rev-vdW-DF2 run on MgI2 (magnesium iodide) (space group R-3m, No. 166) (remark: doubtful) finished: κ_L,c(300 K) = 0.640 W/(m K)
r2SCAN run on TiCoAl2 (space group Cmmm, No. 65) finished: volume = 13.6 A^3/atom
r2SCAN run on GaAl3PAs3 (space group Cm), -1.5% biaxial strain in the (010) plane finished: calculated min. direct gap = 2.014 eV
HSE06 run on In7PSb6 (space group I-4m2) finished: calculated band-gap energy = 0.29 eV
EAM (force field) run on TaW4 (space group R-3m, No. 166), biaxially strained by +1% in the (11-20) plane (remark: without LO-TO splitting) finished: highest-frequency Γ mode without LO–TO splitting = 197 1/cm
PET-OMAD-S (machine-learned potential) run on Ag2Ga2GeO6 (space group C2/m), at 9 GPa finished: lowest zone-center optical phonon frequency (negative if imaginary) = 51.23 1/cm
LDA+U run on ZnIn2SnN4 (space group Pmm2) finished: volume = 14.0 A^3/atom
PBEsol run on VNi2Ga (space group P4/mmm, No. 123) finished: ΔH_f = -0.29 eV per atom
PBEsol run on ordered In0.8Al0.2P0.2As0.8 (space group Imm2, No. 44), +1% strain applied along the [100] axis (remark: without LO-TO splitting) finished: highest-frequency Γ mode without LO–TO splitting = 342 1/cm
LDA run on NbCu5 (space group F-43m) finished: volume = 12.1 A^3/atom
PBEsol run on Ba2SrInO (space group P4/mmm, No. 123) finished: ρλ perpendicular to the c-axis = 23.79 10⁻¹⁶ Ω m², product of resistivity and electron mean free path along the c direction = 17.96 10⁻¹⁶ Ω m², Poisson's ratio (Hill) = 0.256, polycrystalline longitudinal sound velocity = 3.529 km s⁻¹, S-wave velocity of the polycrystalline material = 2.021 km s⁻¹, Debye temperature Θ_D from the average sound velocity = 214.4 K
LDA run on CsLaHgBr6 (space group P312, No. 149), at a pressure of 1 GPa finished: calculated band-gap energy = 1.90 eV